DFT results

RbPuNbO₆ (space group C2) | r2SCAN+U | nearest-neighbour Pu–O distance 1.80 Å | nearest-neighbour Nb–O distance 1.83 Å | nearest-neighbour Rb–O distance 2.90 Å
Na₂Ni(C₅O₅)₂·6H₂O (space group P1̄) | r2SCAN+U+rVV10 | hole effective mass m_h* at 11° to the [101] axis 1.4 m_e | effective mass of holes at 7° to the b-axis 3.2 m_e | hole effective mass m_h* at 15° to the [101̄] axis 17 m_e
CrFeNi₂ (space group I4̄m2) | r2SCAN | unscreened Drude plasma frequency ħω_p 4.12 eV | smallest eigenvalue of the unscreened plasma frequency tensor 3.76 eV | lowest plasmon frequency 11.69 eV | plasmonic quality factor −ε_1/ε_2 at 633 nm 0.07 | total solar absorptance of an opaque surface 37 % | visible light transmittance of a 10 nm film 12 %
SrAgF₄ (space group C2/m) | r2SCAN | energy offset ΔE to the next same-spin valence band 0.45 eV
rock-salt strontium polonide | r2SCAN+rVV10 shifted to the HSE06 gap | n_∞ 2.53 | ε_inf 6.40 | n at 589 nm 2.83 | lowest photon energy with direct absorption coefficient α_dir ≥ 1 μm⁻¹ 2.45 eV | calculated E_onset − E_g 0.24 eV | lowest photon energy with direct absorption coefficient α_dir ≥ 10 μm⁻¹ 2.87 eV
V₇Au (space group I4/mmm) | r2SCAN | volume 13.6 Å³ per atom
Fe3Ni2Pd (space group Cmmm) | r2SCAN | magnetic moment on the nickel atom 0.79 Bohr magnetons | magnetic moment on the palladium atom 0.34 Bohr magnetons
CH₂HgN₅ (space group P2₁/c) | r2SCAN+rVV10 shifted to the HSE06 gap | 589 nm refractive index for polarization 16° off the c-axis 1.70 | n(589 nm) at 30° from the a axis 2.03 | refractive index for 589 nm light polarised parallel to the b-axis 2.13